Calculated properties

monoclinic hafnium oxide, substitutional Se impurity at the O site, CN = 3 O site, neutral, Se relaxes off the ideal substitutional position
functional: hybrid DFT (HSE06)
shortest Se–O distance among the neighbors of Se and of its initial site: 2.65 angstrom
Se–O stretching force constant for the nearest O among the neighbors of Se and of its initial site: 4.5 eV/Å²
interatomic distance from Se to its 2nd nearest O among the neighbours of Se and of its original site: 2.74 angstrom
Se–O stretching force constant for the 2nd nearest O atom among the neighbors of Se and of its initial site: 4.1 eV/Å²
3rd shortest Se–O distance, counting neighbors of Se and of its unrelaxed position: 2.88 angstrom
k_stretch(Se–O) for the 3rd closest O to Se among those adjacent to it or to its initial site: 2.9 eV/Å²